Computed values

Calculations on LiMnNpS₄ (C2/c) with HSE yield a calculated minimum direct band gap of 0.97 eV.